DFT results

r2SCAN meta-GGA predicts that half-Heusler YAuSn (remark: without LO-TO splitting) has a top optical phonon of 166 cm-1.